First-principles data

PBEsol gives the [1-10] step on the (110) surface of Cu (copper) (space group Fm-3m, no. 225) (no reconstruction, monolayer-high, from the (9 9 -1) vicinal surface with 16.1 Å wide terraces) (remark: the same calculation in r2SCAN+rVV10 missed its lab check; not converged with the slab's thickness or the k-mesh) an E_step per period along the step of 4 meV and a formation energy per unit length of step edge of 1.7 meV/Å. LDA on rescaled PBEsol geometries gives the step along [011] on the (100) surface of TiN (space group Fm-3m) (unreconstructed, one layer high, from the vicinal (7 -1 1) surface with terraces 10.4 Å wide, second lowest-energy edge termination in PBEsol at midway chemical potentials, whose least coordinated atom is Ti with 3 neighbours, with 0.5 fewer N atoms per period than the crystal and its terraces would have) (remark: the same calculation in r2SCAN+rVV10 missed its lab check) a step energy per repeat unit at the midpoint of the pure-element chemical potential limits of 1464 meV, a step energy per unit length at chemical potentials midway between the pure-element limits of 495.2 meV/Å, a formation energy per step period at the chemical potential of elemental titanium of 375 meV and a formation energy per step period at the chemical potential of elemental nitrogen of 2553 meV.